DFT results

Crystal & Symmetry & Functional & Result & expt. \\
\hline
MgCd2Se2Te & Cm & GW (G0W0@PBEsol) & calculated band gap 1.82 eV & - \\
InN & - & PBE0 & calculated E$_{g}$ (direct) 1.372 eV & band gap = 0.7 eV (approximate) \\